Simulation summary

Q: What does LAK on r²SCAN geometries give for an O atom (bonded to 1 In, 1 Ga and 1 Zn; 3.32 Å from the defect) at an O vacancy (charge 0; the missing O was bonded to 3 In and 1 Zn; nearest metals In at 1.5 Å, In at 2.0 Å, Zn at 2.8 Å, In at 2.8 Å and In at 3.3 Å) in amorphous InGaZnO4 of low density (5.24 g/cm³) (remark: such values missed their lab check; a learned potential made the glass)?
A: The ¹⁷O C_Q is 4.89 MHz.

Q: What does r²SCAN+rVV10 give for MoO2Cl2 adsorbed on a full inhibitor layer of acetic acid (bound by AcOH + OH* → C2H3O2* + H2O; 3.4 per nm²) on amorphous SiO2 with 4.1 OH per 100 Å² of surface (1.45 nm² periodic slab model) (remark: one patch of a glass that a learned potential made; the slab has a lower form)?
A: The nearest-neighbor distance from the molecule's Mo to inhibitor O is 2.25 Å, the height of the precursor Mo atom above the topmost heavy atom of the undisturbed layer is -0.2 Å and the net molecular charge in the adsorbed state (Bader partitioning) is -0.09 e.